Calculated properties

Q: What does HSE06 give for a Sn4CdTe5(110) slab [I4/mmm] (9.4 Å film)?
A: The theoretical minimum direct band gap is 0.560 eV.

Task: estimate the HSE06 result for a CuMgP(001) slab [P4/nmm] (6.1 Å film).
Answer: theoretical minimum direct band gap 0.892 eV